Computed values

When Re migration along the hcp Ru (112̄1)[11̄00] symmetric tilt GB is calculated with DFT-r2SCAN (remark: this method missed its lab check), the segregation energy from its most stable site in bulk Ru (negative if bound) is -0.05 eV.